Calculated properties

| Formula | Symmetry | System | Functional | Remark | Result |
|---|---|---|---|---|---|
| ordered HfTe0.5Se0.5S | - | isolated sheet, +1% equibiaxial in-plane strain | HSE06@PBE | - | computed bandgap energy 1.6 eV |
| YSc2InN4 | R3m | - | DFT-PBEsol | - | conduction-band effective mass 0.40 m₀ |
| V3Sb2Se3 | P-62m | cell parameters taken from V3As2Se3 | DFT-PBEsol | - | mean nearest-neighbour distance 2.473 Å; mean distance between the antimony site and the 6 closest atoms 2.700 Å |
| Ta2NbC3 | P-6m2 | -3% [0001] uniaxial strain | DFT-r2SCAN | - | mean density of states in a window of roughly ±0.4 eV centred on EF 0.389 states/eV per atom |
| BaMgS2 | R-3m | - | DFT-PBE | - | conduction-band effective mass 0.46 m₀ |
| HfZrMoN3 | Imm2 | - | DFT-PBE | - | formation energy per atom -1.2 eV/atom |
| Sb2S2Te | I4/mmm | at 1.5 GPa | PET-MAD-S 1.6 (machine-learned potential) | - | volume per atom 25 Å^3/atom |
| SrZnOsO4 | I4mm | at 6 GPa | DFT-PBEsol | - | volumetric strain -3.678 % |
| Ti3Hg | Pm-3m | - | WC | - | Fermi-level density of states 1.145 states/eV per atom |
| CoAuSe4 | P2_1/c | biaxially strained by -2% in the (001) plane | DFT-PBE | - | unit cell dimension a 6.377 Å; length of lattice vector b 5.894 Å; c lattice constant 6.154 Å; density 8.218 g/cm3; mean nearest-neighbour distance 2.431 Å; smallest first-neighbour distance of gold 2.617 Å |
| InGa3N3Sb | P3m1 | biaxially strained by -1% in the (0001) plane | rev-vdW-DF2 | - | strain component in the direction normal to (0001) 0.327 % |
| ordered In0.625Sc0.375N | P-42m | - | DFT (LDA) | doubtful: it includes the strain energy of another functional's geometry | energy relative to the ordered Cmm2 structure 2.175 meV per atom |